Computed values

formula  space group  functional  result
Mn3Sb4(N2H4)2(OH)2S8  P-1  r2SCAN+rVV10  square root of the per-axis mean-square displacement (MSD) of Mn at 0 K 0.053 Å; square root of the per-axis mean-square displacement (MSD) of Sb at 0 K 0.043 Å; square root of the per-axis mean-square displacement (MSD) of O at 0 K 0.063 Å; square root of the per-axis mean-square displacement (MSD) of N at 0 K 0.068 Å; square root of the per-axis mean-square displacement (MSD) of H at 0 K 0.143 Å; square root of the per-axis mean-square displacement (MSD) of S at 0 K 0.057 Å
Cs2AgPbF6  Fm-3m  r²SCAN  square root of the per-axis mean-square displacement (MSD) of Cs at 0 K 0.049 Å; square root of the per-axis mean-square displacement (MSD) of Ag at 0 K 0.040 Å; square root of the per-axis mean-square displacement (MSD) of Pb at 0 K 0.035 Å; square root of the per-axis mean-square displacement (MSD) of F at 0 K 0.082 Å
HfTi2Pt4Sb4  I-42m  r²SCAN  square root of the per-axis mean-square displacement (MSD) of Hf at 0 K 0.028 Å; square root of the per-axis mean-square displacement (MSD) of Ti at 0 K 0.041 Å; square root of the per-axis mean-square displacement (MSD) of Pt at 0 K 0.030 Å; square root of the per-axis mean-square displacement (MSD) of Sb at 0 K 0.033 Å
Sc4In2O9  P-3c1  r²SCAN  square root of the per-axis mean-square displacement (MSD) of Sc at 0 K 0.040 Å; square root of the per-axis mean-square displacement (MSD) of In at 0 K 0.032 Å; square root of the per-axis mean-square displacement (MSD) of O at 0 K 0.054 Å
CaAlGeF  P4/nmm  r²SCAN  square root of the per-axis mean-square displacement (MSD) of Ca at 0 K 0.054 Å; square root of the per-axis mean-square displacement (MSD) of Al at 0 K 0.053 Å; square root of the per-axis mean-square displacement (MSD) of Ge at 0 K 0.043 Å; square root of the per-axis mean-square displacement (MSD) of F at 0 K 0.063 Å
CaIn2O4  Cmcm  r²SCAN  square root of the per-axis mean-square displacement (MSD) of Ca at 0 K 0.048 Å; square root of the per-axis mean-square displacement (MSD) of In at 0 K 0.032 Å; square root of the per-axis mean-square displacement (MSD) of O at 0 K 0.056 Å
SrCuCr2O8  P-1  r²SCAN  square root of the per-axis mean-square displacement (MSD) of Sr at 0 K 0.052 Å; square root of the per-axis mean-square displacement (MSD) of Cu at 0 K 0.044 Å; square root of the per-axis mean-square displacement (MSD) of Cr at 0 K 0.040 Å; square root of the per-axis mean-square displacement (MSD) of O at 0 K 0.064 Å
Ca3VN3  Cmcm  r²SCAN  square root of the per-axis mean-square displacement (MSD) of Ca at 0 K 0.048 Å; square root of the per-axis mean-square displacement (MSD) of V at 0 K 0.038 Å; square root of the per-axis mean-square displacement (MSD) of N at 0 K 0.060 Å
SnS  P2_12_12_1  r2SCAN+rVV10  square root of the per-axis mean-square displacement (MSD) of Sn at 0 K 0.046 Å; square root of the per-axis mean-square displacement (MSD) of S at 0 K 0.057 Å
MnFe2Sb2(PO4)6  R-3  r2SCAN+U  square root of the per-axis mean-square displacement (MSD) of Mn at 0 K 0.053 Å; square root of the per-axis mean-square displacement (MSD) of Fe at 0 K 0.040 Å; square root of the per-axis mean-square displacement (MSD) of Sb at 0 K 0.030 Å; square root of the per-axis mean-square displacement (MSD) of P at 0 K 0.039 Å; square root of the per-axis mean-square displacement (MSD) of O at 0 K 0.061 Å
SrCrO4  I4_1/a  r²SCAN  square root of the per-axis mean-square displacement (MSD) of Sr at 0 K 0.043 Å; square root of the per-axis mean-square displacement (MSD) of Cr at 0 K 0.040 Å; square root of the per-axis mean-square displacement (MSD) of O at 0 K 0.064 Å
Sr2RhRuO6  R-3  r²SCAN  square root of the per-axis mean-square displacement (MSD) of Sr at 0 K 0.040 Å; square root of the per-axis mean-square displacement (MSD) of Rh at 0 K 0.029 Å; square root of the per-axis mean-square displacement (MSD) of Ru at 0 K 0.029 Å; square root of the per-axis mean-square displacement (MSD) of O at 0 K 0.060 Å
YNiSi3  Cmmm  r²SCAN  square root of the per-axis mean-square displacement (MSD) of Y at 0 K 0.036 Å; square root of the per-axis mean-square displacement (MSD) of Ni at 0 K 0.039 Å; square root of the per-axis mean-square displacement (MSD) of Si at 0 K 0.050 Å
Hf2ON2  I4/mmm  r²SCAN  square root of the per-axis mean-square displacement (MSD) of Hf at 0 K 0.027 Å; square root of the per-axis mean-square displacement (MSD) of O at 0 K 0.068 Å; square root of the per-axis mean-square displacement (MSD) of N at 0 K 0.052 Å
Ag2FeGeSe4  Pmn21  r²SCAN  square root of the per-axis mean-square displacement (MSD) of Ag at 0 K 0.055 Å; square root of the per-axis mean-square displacement (MSD) of Fe at 0 K 0.050 Å; square root of the per-axis mean-square displacement (MSD) of Ge at 0 K 0.043 Å; square root of the per-axis mean-square displacement (MSD) of Se at 0 K 0.046 Å
NbAs  P-6m2  r²SCAN  square root of the per-axis mean-square displacement (MSD) of Nb at 0 K 0.032 Å; square root of the per-axis mean-square displacement (MSD) of As at 0 K 0.035 Å